First-principles data

Q: What does rev-vdW-DF2 give for the band of the C-H stretch of CH2 bonded to C and N (the lower in wavenumber of 2 such; 3 modes per cell) at the reacting site after the step O-H* + Hf(NEt2)4 → O-Hf(NEt2)3* + HNEt2 on α-cristobalite SiO2(101) with 4.9 single silanols per nm² (1.6 nm² cell) (remark: not checked against measurements; the product may have lower forms)?
A: The IR intensity per cell with the field normal to the surface is 78 km/mol.